G₀W₀@r2SCAN (with r2SCAN's spin-orbit coupling added) gives chalcopyrite lithium indium telluride (I-42d) a calculated difference between the direct and fundamental band gaps (G0W0+SOC) of 0.00 eV.